Computed values

| Compound | Space group | System | Method | Size of cubic forces relative to harmonic forces in per cent for classical thermal motion | Percentage share of four-phonon interactions in the scattering of heat-conducting phonons | Coherences' conductivity κC as a percentage of total lattice thermal conductivity |
|---|---|---|---|---|---|---|
| Zn₃MnS₄ | P3m1 | at a temperature of 300 K | DFT (r2SCAN) | 21 | 23 | 1 |
| GaRhO₃ | R-3 | at a temperature of 300 K | DFT (r2SCAN) | 13 | 4 | 2 |
| CaBi₂O₄ | C2/m | at a temperature of 600 K | r²SCAN+rVV10 | 24 | 17 | 20 |
| SrPdVO5 | P-1 | at 300 K | DFT (r2SCAN) | 16 | 7 | 8 |
| LaCuSe2 | P21/c | at 300 K | DFT (r2SCAN) | 21 | 17 | 17 |
| Cu2Cr3SnS8 | R-3m | at 300 K | DFT (r2SCAN) | 18 | 6 | 1 |
| SrAu₂S₄ | I4₁/a | at a temperature of 300 K | DFT (r2SCAN) | 17 | 7 | 2 |
| GaAlP₂ | P-4m2 | at a temperature of 600 K | DFT (r2SCAN) | 21 | 12 | 0.00 |